Simulation summary

When Mo incorporated on the Al sublattice (Mo<sub>Al</sub>) in 2H-AlN (charge +2, spin 1/2, about Cs symmetry) is calculated with DD-PBE0 on HSE06 geometries, the net spin on all the Al atoms is 0.07 electrons, the net spin on all the Mo atoms is 0.76 electrons and the net spin on all the N atoms is 0.17 electrons.